Computed values

La₄YAl₃O₁₂ (P1̄) was studied in MACE-MPA-0 (machine-learned potential), where its bulk modulus equals 159 GPa.
Within HSE06, a (101) film of LaOBr (about 14 Å thick, with Sb for the outermost La) is found to have an E_vac − E_CBM of 2.83 eV.
Sr₂AgB₂S₆ (C2/m) was studied in PBEsol, where its D(E) averaged from about 0.4 eV below to about 0.4 eV above E_F equals 0.135 states/eV per atom.
Within PBEsol+D3(BJ), the Bi_Te defect (site 1 of 4) in a sheet of Sb₂STe₂ (substituted fraction x = 1/8) is found to have a workfunction of 4.89 eV.
A sheet of VPt2SSe5 (Cm) (2 layers) was studied in rVV10, where its energy of cleavage equals 0.50 J m⁻².
Within PBEsol, the Zn_Ni defect in HfNiSi₂ (P4/nmm) (substituted fraction x = 1/8) is found to have a D(E) averaged from about 0.4 eV below to about 0.4 eV above E_F of 0.551 states/eV per atom.
Within HSE06, molybdenum ditelluride (P6̄m2) (remark: doubtful) is found to have an electron effective mass of 0.57 m_e.
Within PBEsol, the (11-20) surface of NaSe (P63/mmc) (11.6 Å film) is found to have a surface formation energy of 0.37 J m⁻².